r²SCAN predicts that PtAg4Zn5 in No. 123 has an interband ε_2 at 3 eV of 8.5 and an interband ε_2 at 5 eV of 4.5.

r²SCAN predicts that Sr2RhPd3Ge4 in No. 115 has an interband ε_2 at 0.5 eV of 38, an interband ε_2 at 0.75 eV of 43, an interband ε_2 at 1 eV of 41, an interband ε_2 at 1.25 eV of 28, an interband ε_2 at 1.5 eV of 21 and an interband ε_2 at 2 eV of 12.

r²SCAN gives Mg8PdSn2 in No. 71 an interband ε_2 at 3 eV of 13 and an interband ε_2 at 5 eV of 2.8.

r²SCAN gives Hf5TaRh4 in No. 123 an interband ε_2 at 0.5 eV of 78, an interband ε_2 at 0.75 eV of 57, an interband ε_2 at 1 eV of 35, an interband ε_2 at 1.25 eV of 30, an interband ε_2 at 1.5 eV of 21 and an interband ε_2 at 2 eV of 13.

r²SCAN gives RuGe2 in No. 12 an interband ε_2 at 3 eV of 21 and an interband ε_2 at 5 eV of 20.

r²SCAN gives Cu11Zn in No. 10 an interband ε_2 at 3 eV of 6.5 and an interband ε_2 at 5 eV of 7.2.

r²SCAN gives Ti2Zn2In in No. 65 an interband ε_2 at 3 eV of 10 and an interband ε_2 at 5 eV of 19.

r²SCAN gives VMnRh2 in No. 123 an interband ε_2 at 3 eV of 24 and an interband ε_2 at 5 eV of 7.4.

r²SCAN predicts that ScIrSi2 in No. 62 has an interband ε_2 at 3 eV of 19 and an interband ε_2 at 5 eV of 12.

r²SCAN gives Ca4Al3Si in No. 25 an interband ε_2 at 3 eV of 9.1 and an interband ε_2 at 5 eV of 6.1.

r²SCAN gives VW3Cr4 in No. 123 an interband ε_2 at 0.5 eV of 41, an interband ε_2 at 0.75 eV of 27, an interband ε_2 at 1 eV of 30, an interband ε_2 at 1.25 eV of 32, an interband ε_2 at 1.5 eV of 35 and an interband ε_2 at 2 eV of 35.

r²SCAN gives Cu3Si in Pmmn an interband ε_2 at 3 eV of 18 and an interband ε_2 at 5 eV of 7.3.